DFT results

Calculations on the reaction Si-H + HBr → Si-Br + H2 of one molecule with one Si-H bond in a-SiC:H with 42 at.% H (modeled as Si40C44H60) (attack at Si bearing 1 H and 3 C, leaving H attached to 1 Si, one 1.48 Å bond chosen as representative) with PBE0-D3(BJ) on r2SCAN+rVV10 geometries (remark: the same calculation in r2SCAN+rVV10 missed its lab check on reaction energies; the glass is a bond-switching model) yield an E_products − E_reactants (free molecule and empty glass as reactants, byproduct removed to the gas phase) of -0.45 eV.